Formula & Space group & Case & Method & Remark & Result \\
\hline
monoclinic hafnium oxide & P21/c, no. 14 & missing hafnium atom complexed with zirconium at the hafnium position & r²SCAN & the host may rearrange around Zr_Hf–v_Hf(-1); Zr_Hf–v_Hf(-4) may not be converged & transition level (-1/-4) above E_v 1.22 eV \\
SnB2S4 & P21/c & (100) surface, ending in S over Sn, from the bulk band edges & r²SCAN & - & ionization potential 5.79 eV \\